## hexagonal indium monosulfide [P6_3/mmc], freestanding sheet, layer count 3
PBE0@PBE results
ionization energy: 6.76 eV

## monoclinic arsenic(III) sulfide [P2_1/c], freestanding sheet, layer count 1
PBEsol results
ionization energy: 5.86 eV

## hexagonal gallium(II) sulfide, freestanding sheet, layer count 4
HSE06@PBE results
ionization energy: 6.18 eV
measured: GaS (P63/mmc): ionisation energy = 6.5 eV

## tetragonal ordered Si0.5Ge0.5O2 [P-42_1m], (100) surface, thickness t = 4.4 Å
HSE06@PBE results
ionization energy: 9.25 eV

## Sn2PtS4Se2, sheet
HSE06 results
ionization energy: 6.89 eV

## tetragonal PbSnTe2 [P4/mmm], (110) surface, thickness t = 9.5 Å
HSE06 results
ionization energy: 4.39 eV

## orthorhombic hafnium nitride chloride [Pmmn], freestanding sheet, layer count 1
optB88-vdW results
ionization energy: 6.52 eV

## indium(III) antimonide, thin (110)-oriented layer, approximately 12 Å thick, with As on the outermost Sb sites
HSE06@PBE results
ionization energy: 4.89 eV